Calculated properties

crystal  symmetry  system  functional  remark  result
Ir5Sc6Mg  C2/m  point defect Mn_Ir (site 1 of 3), 1 in every 10 substituted  BEEF-vdW  doubtful: it includes the strain energy of another functional's geometry  substitution energy 2.4 eV
Be2RaP2  I4/mmm  (100) surface plane, 9.4 Å thick  hybrid DFT (HSE06)  -  surface energy 0.9 J/m2
rutile MgF2  P4_2/mnm  point defect Bi_Mg, 1 in every 8 substituted  DFT (r2SCAN)  -  net spin moment of the cell 1 μB
Au5Ag2Cu  C2/m  -  DFT (r2SCAN)  -  density of states within about 0.4 eV of the Fermi level 0.275 states/eV per atom
ordered Sc0.125Ga0.5Al0.375N  Cm  point defect V_Ga^{×} (site 4 of 4), periodic cell with 32 atoms  DFT (PBEsol)  -  net spin moment of the cell 3 μB; largest spin moment on one atom 0.528 μB
BaRu2BP  I4mm  (100) surface, 6.0 Å film  TM  doubtful: it includes the strain energy of another functional's geometry  surface energy 2.0 J/m2
PtPdAuBi  F-43m  Pb substituting for Bi, 1 in 8  r2SCAN+SOC  -  substitution energy -0.3 eV
IrRhCoCu  P3m1  Mn substituting for Co, 1 in 9  DFT (PBEsol)  -  density of states within about 0.4 eV of the Fermi level 1.065 states/eV per atom; spin polarisation near the Fermi level 9.97 %; net spin moment of the cell 22.4 μB; largest spin moment on one atom 1.995 μB
famatinite-type Cu3SbSe4  -  -  OFR2  -  density of states within about 0.4 eV of the Fermi level 0.388 states/eV per atom
MgAl2O4  Cmcm  Ni substituting for Al, 1 in 20  r2SCAN+rVV10  -  substitution energy 5.7 eV
Mg2CaP2O8  P-3  -  MACE-MPA-0 (machine-learned potential)  -  lowest optical phonon at the zone centre (negative if imaginary) 98.14 cm⁻¹
Au3RhMn4Sb4  P-43m  -  LAK  doubtful  spin polarisation near the Fermi level 58.77 %